Relaxed structures from a DFT study of a Ge vacancy near the interface of HfO2 on Ge(001)

They can include metastable forms and reference structures, such as a clean host or a free molecule. Learned potentials proposed many of the starting structures, and made any amorphous part.

A periodic cell (Ge87H4Hf37O86, charge +3, net moment 1 μB), relaxed in HSE06:
214
Lattice="11.3521 0 0 0 11.3521 0 -0.0988 -0.4446 27.7928" pbc="T T T"
Ge 0.328 2.432 0.491
Ge 8.162 5.51 0.529
Ge 5.879 7.92 0.526
Ge 11.084 8.742 0.492
Ge 2.627 0.081 0.613
Ge 3.292 4.982 0.64
Ge 5.093 3.214 0.659
Ge 8.8 11.243 0.69
Ge 9.803 7.005 1.716
Ge 7.069 9.769 1.735
Ge 1.439 4.088 1.935
Ge 4.19 6.865 1.946
Ge 4.183 1.372 1.954
Ge 6.921 4.076 2.031
Ge 1.282 9.9 1.986
Ge 10.077 1.362 2.088
Ge 11.268 5.583 3.175
Ge 5.639 11.203 3.208
Ge 2.759 8.394 3.264
Ge 8.457 8.392 3.274
Ge 8.47 2.72 3.358
Ge 2.747 2.667 3.454
Ge 5.618 5.565 3.468
Ge 11.333 11.23 3.548
Ge 7.046 1.234 4.707
Ge 9.89 4.196 4.716
Ge 1.337 6.952 4.673
Ge 4.206 9.817 4.687
Ge 4.183 4.113 4.819
Ge 7.053 7.024 4.782
Ge 9.821 9.778 4.799
Ge 1.394 1.294 4.916
Ge 11.294 8.355 6.137
Ge 5.637 2.663 6.153
Ge 11.276 2.753 6.188
Ge 2.742 5.557 6.155
Ge 8.475 5.592 6.166
Ge 5.598 8.422 6.16
Ge 2.84 11.2 6.225
Ge 8.402 11.211 6.201
Ge 7.047 4.125 7.542
Ge 4.253 1.28 7.645
Ge 9.852 1.301 7.574
Ge 1.37 4.136 7.607
Ge 4.157 6.997 7.561
Ge 9.893 6.98 7.606
Ge 1.359 9.768 7.568
Ge 6.969 9.823 7.638
Ge 5.586 5.544 8.926
Ge 2.805 2.71 9.022
Ge 8.465 2.74 8.986
Ge 11.307 5.548 8.999
Ge 2.737 8.37 9.027
Ge 8.464 8.428 8.988
Ge 11.282 11.201 8.955
Ge 5.568 11.197 9.134
Ge 7.004 6.983 10.305
Ge 1.34 1.258 10.372
Ge 7.089 1.301 10.409
Ge 9.908 4.147 10.409
Ge 4.2 4.185 10.443
Ge 1.311 6.973 10.456
Ge 4.036 9.793 10.548
Ge 9.895 9.818 10.452
Ge 8.473 5.646 11.706
Ge -0.012 2.676 11.782
Ge 5.672 2.73 11.769
Ge 5.598 8.359 11.758
Ge 8.568 -0.025 11.868
Ge 2.702 5.556 11.885
Ge 11.304 8.407 11.903
Ge 2.621 -0.054 12.015
Ge 7.303 3.998 13.069
Ge 7.022 9.871 13.059
Ge 4.221 1.38 13.179
Ge 4.25 6.901 13.232
Ge 1.323 4.1 13.283
Ge 9.878 6.951 13.291
Ge 10.116 1.241 13.371
O 1.602 10.657 13.392
Ge 5.968 5.545 14.3
Ge 5.489 -0.222 14.442
Ge 9.129 3.184 14.511
Ge 10.783 5.028 14.47
Ge 8.185 8.321 14.491
Ge 0.566 0.061 14.672
Ge 2.724 2.593 14.654
O 6.778 7.153 14.721
Ge 3.745 8.284 15.216
O 4.258 10.065 15.278
O 1.643 1.331 15.439
H 6.32 0.441 15.564
H 11.182 5.324 15.902
O 2.167 8.235 15.94
O 0.019 10.443 15.993
O 5.949 5.175 16.056
O 3.501 2.902 16.2
O 8.583 3.019 16.196
O 7.918 8.784 16.21
O 3.209 5.71 16.44
O 8.403 5.973 16.689
Hf 6.631 7.122 16.844
O 4.772 8.112 16.755
O 4.475 0.752 17.445
Hf 7.484 4.16 17.373
O 8.358 0.456 17.524
Hf 1.966 6.896 17.452
O 2.358 10.732 17.462
Hf 2.459 1.429 17.621
O 5.792 3.069 17.589
Hf 4.033 4.38 17.635
Hf 4.293 10.102 17.586
O 0.234 5.939 17.821
O 10.208 8.58 17.882
O 6.299 10.354 17.867
O 0.392 1.052 18.049
Hf 6.44 1.166 18.046
Hf 0.483 10.11 18.029
O 2.115 3.409 18.129
Hf 8.354 9.801 18.068
Hf 9.682 6.679 18.222
O 5.744 5.839 18.37
Hf 9.838 1.475 18.612
O 7.721 7.728 18.563
O 1.767 8.443 18.784
O 7.976 2.602 18.9
O 10.405 3.505 18.924
O 2.777 5.706 18.928
O 8.237 5.17 18.977
O 10.003 10.731 19.083
Hf 0.811 4.365 19.264
O 4.155 9.873 19.575
O 2.888 1.259 19.709
O 5.813 0.898 19.903
O 4.274 3.796 19.868
O 1.091 10.605 19.942
Hf 6.766 6.444 19.981
O 7.744 10.184 20.022
O 10.14 6.352 20.139
Hf 8.912 3.876 20.469
O 6.028 8.166 20.58
O 9.922 1.487 20.666
O 1.185 2.994 20.743
Hf 2.49 9.191 20.686
Hf 5.849 10.258 20.809
Hf 4.444 2.07 20.852
Hf 3.368 5.453 20.86
O 1.148 5.522 20.983
Hf 1.298 0.97 21.081
Hf 9.418 10.548 21.149
O 7.779 5.346 21.338
O 3.35 7.386 21.274
O 5.317 5.782 21.499
O 10.34 3.963 21.881
Hf 10.935 6.844 21.91
O 9.487 8.657 21.882
O 0.89 8.38 21.97
O 7.94 2.993 22.096
O 4.204 9.573 22.057
O 2.096 10.75 22.135
O 11.005 -0.217 22.285
O 5.422 0.387 22.348
O 3.05 1.672 22.288
Hf 5.111 7.769 22.426
O 8.321 0.249 22.463
O 5.223 3.099 22.537
O 2.938 4.407 22.506
Hf 0.898 3.997 22.585
O 6.741 9.352 22.695
Hf 9.6 1.945 22.815
Hf 6.66 4.502 22.807
O 0.395 2.018 23.189
O 9.507 6.495 23.333
O 6.753 6.804 23.331
Hf 3.669 -0.122 23.41
Hf 0.665 9.8 23.45
O 0.615 5.813 23.501
Hf 8.354 8.229 23.634
Hf 6.775 -0.136 23.919
Hf 3.751 3.293 23.954
O 4.595 7.515 24.347
O 2.512 9.764 24.311
O 9.568 3.414 24.428
O 10.381 9.006 24.407
O 1.715 3.694 24.607
O 4.873 4.761 24.643
O 9.595 0.954 24.652
O 7.359 4.709 24.669
O 5.035 10.504 24.729
O 3.018 1.435 24.812
O 7.026 1.617 24.916
O 8.049 9.923 24.88
Hf 9.307 5.423 25.044
O 0.415 -0.227 25.1
Hf 1.014 1.703 25.172
Hf 6.1 6.357 25.29
O 8.104 7.087 25.441
Hf 1.387 5.71 25.465
Hf 9.828 10.538 25.616
Hf 3.629 8.801 25.674
O 2.162 7.477 25.771
Hf 8.606 2.298 25.856
O 10.941 5.711 26.149
O 10.99 2.324 26.632
O 5.232 7.803 26.682
O 2.575 4.834 26.84
O 8.623 4.131 26.921
O 8.638 0.47 27.007
H 5.449 2.373 27.036
H 0.329 7.919 26.991
O 3.294 9.966 27.247
O 1.506 0.899 27.549
O 6.713 6.054 27.578
O 9.896 9.668 27.59

A periodic cell (Ge87H4Hf37O86, charge +2), relaxed in HSE06:
214
Lattice="11.3521 0 0 0 11.3521 0 -0.0988 -0.4446 27.7928" pbc="T T T"
Ge 0.312 2.428 0.491
Ge 8.143 5.506 0.527
Ge 5.861 7.915 0.528
Ge 11.067 8.736 0.496
Ge 2.61 0.077 0.614
Ge 3.272 4.978 0.647
Ge 5.071 3.209 0.659
Ge 8.786 11.237 0.688
Ge 9.784 6.999 1.72
Ge 7.053 9.763 1.737
Ge 1.421 4.081 1.942
Ge 4.173 6.859 1.949
Ge 4.165 1.366 1.957
Ge 6.902 4.069 2.029
Ge 1.265 9.893 1.987
Ge 10.061 1.355 2.089
Ge 11.248 5.575 3.182
Ge 5.62 11.195 3.213
Ge 2.74 8.386 3.27
Ge 8.437 8.385 3.281
Ge 8.451 2.712 3.359
Ge 2.728 2.656 3.461
Ge 5.6 5.557 3.471
Ge 11.315 11.22 3.551
Ge 7.028 1.226 4.711
Ge 9.872 4.184 4.722
Ge 1.317 6.944 4.681
Ge 4.187 9.809 4.693
Ge 4.164 4.105 4.824
Ge 7.033 7.015 4.788
Ge 9.803 9.769 4.807
Ge 1.376 1.28 4.922
Ge 5.618 2.655 6.16
Ge 11.257 2.737 6.195
Ge 2.722 5.545 6.163
Ge 8.459 5.585 6.17
Ge 11.275 8.347 6.15
Ge 5.577 8.415 6.169
Ge 2.817 11.185 6.236
Ge 8.381 11.202 6.209
Ge 7.031 4.117 7.548
Ge 9.837 1.284 7.585
Ge 1.347 4.121 7.614
Ge 4.128 6.994 7.571
Ge 9.871 6.968 7.616
Ge 1.34 9.757 7.589
Ge 6.953 9.808 7.65
Ge 4.234 1.267 7.651
Ge 5.566 5.54 8.926
Ge 2.783 2.692 9.031
Ge 8.449 2.73 8.992
Ge 11.306 5.548 9.005
Ge 8.463 8.438 9.003
Ge 11.232 11.161 8.981
Ge 2.688 8.33 9.053
Ge 5.546 11.183 9.143
Ge 6.991 6.976 10.297
Ge 1.306 1.237 10.373
Ge 7.082 1.282 10.415
Ge 4.184 4.179 10.441
Ge 9.889 4.151 10.405
Ge 1.204 7.005 10.505
Ge 9.947 9.707 10.516
Ge 4.005 9.774 10.551
Ge 8.471 5.666 11.712
Ge 8.578 -0.07 11.837
Ge -0.023 2.681 11.78
Ge 5.677 2.737 11.767
Ge 2.665 5.564 11.848
Ge 5.59 8.359 11.756
Ge 2.623 -0.038 12.024
Ge 0.202 8.615 12.113
Ge 7.301 4.01 13.06
Ge 7.023 9.863 13.063
Ge 4.221 1.403 13.172
Ge 4.226 6.896 13.213
Ge 9.937 7.008 13.187
Ge 1.312 4.116 13.279
Ge 10.096 1.237 13.355
O 1.75 10.797 13.54
Ge 5.956 5.549 14.291
Ge 5.491 -0.209 14.427
Ge 10.757 5.072 14.427
Ge 9.134 3.197 14.496
Ge 8.208 8.298 14.47
Ge 0.563 0.122 14.696
Ge 2.717 2.619 14.655
O 6.775 7.15 14.718
Ge 3.743 8.296 15.203
O 4.276 10.071 15.289
O 1.602 1.416 15.498
H 6.316 0.457 15.556
H 11.163 5.351 15.864
O 2.172 8.257 15.955
O 0.014 10.499 16.021
O 5.944 5.18 16.057
O 3.522 2.923 16.197
O 8.592 3.026 16.192
O 7.919 8.782 16.201
O 3.207 5.718 16.435
O 8.403 5.979 16.686
Hf 6.631 7.133 16.827
O 4.77 8.113 16.753
O 4.478 0.762 17.441
Hf 7.491 4.167 17.357
Hf 1.969 6.902 17.445
O 8.361 0.458 17.517
O 2.362 10.747 17.462
Hf 2.466 1.447 17.602
O 5.799 3.076 17.59
Hf 4.047 4.395 17.625
Hf 4.293 10.108 17.569
O 0.238 5.942 17.825
O 10.213 8.585 17.872
O 6.298 10.358 17.866
Hf 6.443 1.171 18.034
Hf 8.356 9.801 18.05
Hf 0.487 10.118 18.025
O 0.406 1.069 18.091
O 2.129 3.418 18.133
Hf 9.684 6.684 18.212
O 5.74 5.848 18.37
Hf 9.839 1.479 18.607
O 7.725 7.734 18.559
O 1.77 8.446 18.785
O 7.979 2.604 18.894
O 10.407 3.511 18.923
O 2.784 5.715 18.927
O 8.243 5.17 18.97
O 10.004 10.734 19.079
Hf 0.815 4.37 19.255
O 4.154 9.875 19.567
O 2.901 1.264 19.713
O 5.819 0.903 19.895
O 4.283 3.8 19.873
O 1.097 10.604 19.941
Hf 6.772 6.45 19.968
O 7.744 10.185 20.014
O 10.136 6.376 20.135
Hf 8.909 3.869 20.459
O 6.027 8.169 20.573
O 9.897 1.498 20.66
O 1.18 2.997 20.741
Hf 2.492 9.192 20.678
Hf 5.846 10.261 20.793
Hf 4.454 2.073 20.852
Hf 3.37 5.455 20.856
O 1.144 5.524 20.976
Hf 1.316 0.974 21.055
Hf 9.411 10.553 21.14
O 7.78 5.347 21.327
O 3.348 7.388 21.276
O 5.319 5.788 21.496
O 10.334 3.964 21.878
Hf 10.932 6.848 21.905
O 9.483 8.664 21.882
O 0.886 8.385 21.968
O 4.204 9.579 22.05
O 7.934 2.996 22.093
O 2.094 10.757 22.13
O 10.997 -0.204 22.276
O 5.42 0.392 22.34
O 3.052 1.677 22.286
Hf 5.112 7.775 22.418
O 8.313 0.251 22.458
O 5.222 3.108 22.544
O 2.935 4.411 22.503
Hf 0.894 3.999 22.58
O 6.739 9.354 22.69
Hf 9.597 1.946 22.811
Hf 6.662 4.509 22.796
O 0.386 2.027 23.2
O 9.502 6.497 23.331
O 6.75 6.806 23.327
Hf 3.666 -0.117 23.403
Hf 0.658 9.812 23.44
O 0.612 5.814 23.495
Hf 8.35 8.231 23.631
Hf 6.772 -0.133 23.912
Hf 3.746 3.299 23.956
O 4.594 7.525 24.341
O 2.504 9.771 24.305
O 9.552 3.415 24.424
O 10.377 9.011 24.402
O 9.581 0.952 24.646
O 1.712 3.698 24.606
O 7.343 4.713 24.663
O 4.85 4.77 24.662
O 5.03 10.509 24.723
O 3.015 1.439 24.81
O 7.015 1.616 24.916
O 8.042 9.923 24.877
Hf 9.293 5.423 25.042
O 0.407 -0.22 25.095
Hf 1.011 1.707 25.176
Hf 6.088 6.361 25.29
O 8.096 7.089 25.438
Hf 1.379 5.71 25.462
Hf 9.822 10.54 25.615
Hf 3.62 8.805 25.668
O 2.157 7.477 25.76
Hf 8.597 2.296 25.855
O 10.93 5.709 26.139
O 10.977 2.323 26.628
O 5.216 7.803 26.681
O 2.548 4.836 26.849
O 8.609 4.131 26.914
O 8.63 0.468 27.003
H 5.424 2.371 27.033
H 0.309 7.907 26.994
O 3.276 9.969 27.237
O 1.491 0.898 27.544
O 6.696 6.051 27.569
O 9.884 9.664 27.584

A periodic cell (Ge87H4Hf37O86, charge +1, net moment 1 μB), relaxed in HSE06:
214
Lattice="11.3521 0 0 0 11.3521 0 -0.0988 -0.4446 27.7928" pbc="T T T"
Ge 0.304 2.453 0.479
Ge 8.134 5.524 0.521
Ge 5.845 7.941 0.516
Ge 11.054 8.758 0.473
Ge 2.62 0.087 0.585
Ge 5.053 3.238 0.657
Ge 3.254 5.008 0.671
Ge 8.763 11.27 0.686
Ge 9.773 7.02 1.699
Ge 7.038 9.784 1.727
Ge 4.152 1.382 1.942
Ge 1.403 4.094 1.948
Ge 4.165 6.891 1.949
Ge 6.889 4.094 2.021
Ge 1.265 9.915 1.954
Ge 10.054 1.379 2.076
Ge 11.226 5.597 3.168
Ge 5.604 11.214 3.199
Ge 8.44 2.737 3.341
Ge 2.724 8.415 3.257
Ge 8.426 8.402 3.26
Ge 2.712 2.663 3.449
Ge 5.588 5.582 3.46
Ge 11.319 11.24 3.521
Ge 7.012 1.251 4.684
Ge 9.845 4.214 4.71
Ge 1.293 6.972 4.658
Ge 4.169 9.834 4.684
Ge 4.146 4.122 4.796
Ge 7.02 7.037 4.773
Ge 9.809 9.786 4.765
Ge 1.354 1.303 4.916
Ge 5.607 2.687 6.133
Ge 2.695 5.562 6.121
Ge 11.247 8.361 6.138
Ge 8.389 11.224 6.146
Ge 11.228 2.771 6.181
Ge 8.429 5.604 6.165
Ge 5.565 8.435 6.152
Ge 2.796 11.209 6.226
Ge 4.109 6.987 7.525
Ge 4.218 1.313 7.616
Ge 9.788 1.319 7.555
Ge 7.002 4.14 7.552
Ge 1.306 4.175 7.59
Ge 9.832 6.987 7.615
Ge 1.307 9.778 7.565
Ge 6.989 9.835 7.585
Ge 5.526 5.553 8.929
Ge 11.185 11.202 8.932
Ge 5.615 -0.107 9.031
Ge 2.754 2.749 8.983
Ge 8.415 2.752 9.003
Ge 11.251 5.57 9.015
Ge 2.678 8.331 8.983
Ge 8.422 8.452 9.008
Ge 1.293 1.263 10.285
Ge 6.942 6.986 10.315
Ge 4.116 9.788 10.323
Ge 7.039 1.326 10.447
Ge 9.859 4.14 10.445
Ge 4.133 4.196 10.451
Ge 1.185 7.038 10.467
Ge 9.898 9.77 10.488
Ge 8.401 5.663 11.736
Ge 5.513 8.392 11.742
Ge 2.582 11.104 11.699
Ge -0.001 2.664 11.792
Ge 5.538 2.701 11.816
Ge 2.623 5.619 11.844
Ge 8.519 -0.06 11.863
Ge 0.173 8.681 12.046
Ge 3.967 1.261 13.079
Ge 7.076 4.12 13.098
Ge 6.928 9.888 13.076
Ge 9.872 7.066 13.18
Ge 3.917 7.188 13.242
Ge 1.265 4.163 13.293
Ge 10.063 1.257 13.367
O 1.647 10.418 14.245
Ge 5.662 5.721 14.344
Ge 5.325 -0.223 14.412
Ge 10.673 5.107 14.411
Ge 9.003 3.258 14.464
Ge 8.104 8.306 14.476
Ge 2.615 2.585 14.656
Ge 2.72 9.053 14.68
O 6.653 7.21 14.764
Ge 0.396 0.129 14.974
O 4.196 9.988 15.331
H 6.129 0.505 15.506
O 1.475 1.471 15.61
H 11.082 5.365 15.854
O 1.876 8.303 16.014
O 3.568 2.835 16.116
O 5.815 5.233 16.077
O 8.555 3.045 16.165
O 7.921 8.778 16.206
O 3.161 5.602 16.349
O 11.033 10.846 16.416
O 8.388 5.957 16.689
Hf 6.542 7.165 16.888
O 4.768 8.014 17.215
Hf 7.494 4.188 17.399
Hf 2.116 6.878 17.416
O 2.345 10.685 17.426
O 8.383 0.442 17.542
O 4.503 0.691 17.452
O 5.819 3.027 17.528
Hf 4.107 4.351 17.549
Hf 2.575 1.374 17.614
Hf 4.322 9.948 17.604
O 0.356 5.927 17.834
O 6.325 10.328 17.837
O 10.264 8.545 17.854
Hf 6.458 1.134 18.021
Hf 8.4 9.778 18.032
O 2.245 3.354 18.121
Hf 0.537 9.968 18.12
Hf 9.75 6.639 18.175
O 5.903 5.689 18.415
O 0.603 1.09 18.571
Hf 9.9 1.435 18.608
O 7.782 7.715 18.566
O 1.896 8.369 18.827
O 8.014 2.61 18.852
O 10.482 3.478 18.894
O 2.924 5.653 18.894
O 8.378 5.147 18.987
O 10.039 10.699 19.11
Hf 0.903 4.323 19.208
O 4.178 9.886 19.624
O 3.062 1.183 19.705
O 5.907 0.873 19.904
O 4.37 3.73 19.906
Hf 6.89 6.43 19.981
O 7.761 10.142 19.998
O 1.085 10.397 19.994
O 10.207 6.496 20.115
Hf 8.961 3.779 20.443
O 9.774 1.53 20.619
O 6.066 8.136 20.578
O 1.222 2.951 20.731
Hf 2.556 9.108 20.734
Hf 1.405 0.927 20.784
Hf 3.459 5.387 20.837
Hf 5.877 10.23 20.797
Hf 4.572 2.042 20.915
O 1.203 5.475 20.929
Hf 9.394 10.532 21.144
O 7.889 5.319 21.331
O 3.4 7.316 21.314
O 5.405 5.748 21.488
O 10.386 3.914 21.864
Hf 10.985 6.832 21.903
O 9.518 8.676 21.915
O 0.925 8.371 22.041
O 7.964 2.967 22.1
O 4.223 9.536 22.09
O 2.1 10.786 22.08
O 10.963 -0.099 22.26
O 5.437 0.372 22.333
O 3.109 1.691 22.287
Hf 5.165 7.734 22.415
O 8.289 0.222 22.455
O 2.994 4.392 22.505
O 5.298 3.113 22.589
Hf 0.956 3.949 22.567
O 6.766 9.324 22.705
Hf 9.647 1.91 22.806
Hf 6.748 4.501 22.785
O 0.353 2.088 23.346
O 9.549 6.496 23.345
O 6.791 6.774 23.341
Hf 3.656 -0.103 23.373
Hf 0.638 9.894 23.404
O 0.653 5.763 23.464
Hf 8.382 8.226 23.656
Hf 6.778 -0.152 23.923
Hf 3.798 3.29 23.98
O 4.623 7.52 24.338
O 2.465 9.831 24.306
O 9.5 3.404 24.419
O 10.379 9.06 24.403
O 9.451 0.937 24.638
O 1.798 3.711 24.632
O 7.337 4.689 24.691
O 5.018 10.479 24.703
O 3.071 1.435 24.823
O 4.823 4.774 24.77
O 6.898 1.611 24.939
O 8.024 9.899 24.915
Hf 9.311 5.41 25.044
O 0.367 -0.159 25.09
Hf 1.075 1.739 25.224
Hf 6.087 6.347 25.301
Hf 1.413 5.722 25.435
O 8.122 7.067 25.455
Hf 3.639 8.839 25.617
Hf 9.806 10.57 25.619
O 2.18 7.496 25.713
Hf 8.497 2.318 25.814
O 10.957 5.716 26.111
O 10.993 2.356 26.622
O 5.213 7.824 26.672
O 8.607 4.135 26.928
O 2.504 4.889 26.898
O 8.595 0.503 27.012
H 5.398 2.4 27.029
H 0.277 7.931 26.96
O 3.291 9.979 27.216
O 1.506 0.927 27.539
O 6.68 6.068 27.576
O 9.868 9.695 27.591

A periodic cell (Ge87H4Hf37O86, charge +1, net moment 1 μB), relaxed in HSE06:
214
Lattice="11.3521 0 0 0 11.3521 0 -0.0988 -0.4446 27.7928" pbc="T T T"
Ge 0.292 2.45 0.479
Ge 8.13 5.522 0.518
Ge 5.842 7.933 0.52
Ge 11.059 8.749 0.477
Ge 2.607 0.094 0.581
Ge 5.05 3.229 0.648
Ge 3.252 4.997 0.671
Ge 8.768 11.253 0.688
Ge 9.774 7.013 1.698
Ge 7.038 9.773 1.726
Ge 4.149 1.376 1.937
Ge 1.401 4.086 1.945
Ge 6.888 4.083 2.012
Ge 4.168 6.875 1.95
Ge 1.266 9.912 1.956
Ge 10.053 1.368 2.078
Ge 11.228 5.59 3.166
Ge 5.599 11.203 3.193
Ge 8.439 2.729 3.339
Ge 2.729 8.403 3.251
Ge 8.427 8.393 3.26
Ge 2.71 2.653 3.448
Ge 5.593 5.567 3.462
Ge 11.318 11.233 3.527
Ge 7.01 1.238 4.676
Ge 9.85 4.206 4.704
Ge 1.302 6.959 4.655
Ge 4.175 9.813 4.679
Ge 4.151 4.103 4.796
Ge 7.031 7.022 4.773
Ge 9.809 9.776 4.767
Ge 1.355 1.295 4.92
Ge 5.608 2.663 6.135
Ge 2.704 5.544 6.12
Ge 11.255 8.348 6.129
Ge 8.383 11.214 6.144
Ge 11.23 2.769 6.182
Ge 8.443 5.591 6.169
Ge 5.578 8.418 6.15
Ge 2.798 11.187 6.214
Ge 9.776 1.321 7.545
Ge 7.007 4.125 7.543
Ge 4.127 6.966 7.518
Ge 4.221 1.269 7.608
Ge 1.321 4.157 7.599
Ge 9.858 6.976 7.613
Ge 1.306 9.767 7.561
Ge 6.993 9.822 7.592
Ge 11.184 -0.136 8.911
Ge 5.543 5.529 8.928
Ge 2.762 2.698 8.97
Ge 8.41 2.745 9.012
Ge 11.285 5.573 9.027
Ge 2.708 8.329 8.961
Ge 8.438 8.433 9
Ge 5.597 11.201 9.05
Ge 1.322 1.203 10.295
Ge 6.956 6.988 10.302
Ge 7.014 1.308 10.441
Ge 4.138 4.14 10.415
Ge 9.883 4.136 10.432
Ge 4.125 9.736 10.367
Ge 1.29 7.001 10.473
Ge 9.905 9.789 10.471
Ge 8.432 5.673 11.712
Ge 2.437 10.904 11.732
Ge 0.028 2.652 11.771
Ge 5.515 2.667 11.83
Ge 2.783 5.622 11.847
Ge 5.434 8.227 11.778
Ge 8.459 -0.094 11.864
Ge 0.246 8.711 11.965
Ge 3.826 1.222 13.037
Ge 6.827 9.841 13.031
Ge 7.056 4.156 13.082
Ge 1.282 4.208 13.221
Ge 9.903 7.129 13.161
Ge 9.92 1.38 13.31
Ge 3.8 7.211 13.448
Ge 5.632 5.724 14.285
Ge 5.249 -0.2 14.36
Ge 8.966 3.366 14.426
Ge 10.701 5.155 14.369
Ge 8.091 8.346 14.443
O 1.292 10.638 14.397
Ge 2.561 2.637 14.66
O 6.702 7.18 14.754
Ge 0.09 0.447 15.091
O 4.086 10.051 15.383
H 6.045 0.505 15.486
Ge 2.331 9.812 15.491
O 1.351 1.638 15.709
H 11.115 5.379 15.818
O 1.647 8.332 16.035
O 3.541 2.854 16.132
O 8.575 3.065 16.145
O 5.827 5.228 16.066
O 7.931 8.791 16.206
O 3.154 5.649 16.359
O 10.883 11.073 16.587
O 8.406 5.964 16.686
Hf 6.571 7.151 16.838
O 2.277 10.639 17.147
O 4.822 8.056 17.202
Hf 7.497 4.192 17.36
Hf 2.072 6.89 17.414
O 4.463 0.694 17.497
O 5.813 3.038 17.522
Hf 4.134 4.411 17.534
O 8.362 0.454 17.575
Hf 2.56 1.472 17.628
Hf 4.446 9.951 17.669
O 0.339 5.936 17.848
O 6.355 10.355 17.833
O 10.271 8.565 17.878
Hf 6.456 1.177 18.039
Hf 8.407 9.786 18.029
O 2.259 3.395 18.146
Hf 9.728 6.637 18.18
Hf 0.457 9.974 18.162
O 5.879 5.705 18.407
O 0.651 1.096 18.601
Hf 9.912 1.435 18.585
O 7.793 7.721 18.56
O 8.011 2.619 18.835
O 1.923 8.415 18.799
O 10.485 3.475 18.882
O 2.913 5.69 18.897
O 8.367 5.148 18.968
O 10.042 10.705 19.145
Hf 0.888 4.346 19.226
O 4.188 9.914 19.642
O 3.062 1.201 19.695
O 5.911 0.884 19.92
O 4.373 3.743 19.915
Hf 6.875 6.442 19.965
O 7.755 10.143 19.993
O 1.121 10.41 19.969
O 10.202 6.474 20.115
Hf 8.955 3.784 20.429
O 9.766 1.543 20.604
O 6.061 8.149 20.577
O 1.223 2.965 20.734
Hf 2.561 9.11 20.747
Hf 1.412 0.945 20.798
Hf 3.455 5.39 20.837
Hf 5.899 10.247 20.847
Hf 4.57 2.054 20.926
O 1.199 5.488 20.935
Hf 9.371 10.537 21.166
O 7.878 5.328 21.31
O 3.396 7.321 21.317
O 5.397 5.758 21.487
O 10.382 3.924 21.853
Hf 10.974 6.831 21.909
O 9.509 8.673 21.912
O 0.918 8.376 22.02
O 7.956 2.979 22.086
O 4.224 9.542 22.097
O 2.101 10.782 22.075
O 10.969 -0.104 22.235
O 3.094 1.685 22.272
O 5.434 0.387 22.355
Hf 5.162 7.736 22.417
O 8.272 0.239 22.458
O 2.987 4.395 22.507
O 5.289 3.124 22.603
Hf 0.948 3.956 22.575
O 6.767 9.342 22.702
Hf 9.637 1.926 22.805
Hf 6.746 4.515 22.773
O 0.347 2.089 23.339
O 9.54 6.493 23.346
O 6.788 6.786 23.334
Hf 3.65 -0.098 23.384
Hf 0.637 9.894 23.4
O 0.648 5.772 23.464
Hf 8.377 8.223 23.661
Hf 6.775 -0.138 23.955
Hf 3.791 3.307 23.996
O 4.622 7.525 24.336
O 2.465 9.824 24.297
O 9.489 3.405 24.412
O 10.379 9.058 24.393
O 9.459 0.932 24.628
O 1.784 3.712 24.632
O 7.32 4.704 24.674
O 5.016 10.489 24.711
O 3.065 1.441 24.817
O 4.799 4.786 24.795
O 8.025 9.9 24.916
O 6.913 1.616 24.962
O 0.37 -0.161 25.077
Hf 9.296 5.408 25.054
Hf 1.065 1.737 25.231
Hf 6.078 6.352 25.308
Hf 1.405 5.722 25.445
O 8.116 7.074 25.452
Hf 3.63 8.835 25.626
Hf 9.81 10.565 25.621
O 2.174 7.495 25.71
Hf 8.527 2.306 25.835
O 10.946 5.714 26.108
O 10.964 2.344 26.615
O 5.202 7.824 26.674
O 8.602 4.141 26.909
O 2.49 4.884 26.898
O 8.607 0.489 27.007
H 5.391 2.393 27.019
H 0.285 7.927 26.965
O 3.27 9.989 27.2
O 1.494 0.934 27.516
O 6.676 6.064 27.56
O 9.874 9.686 27.582
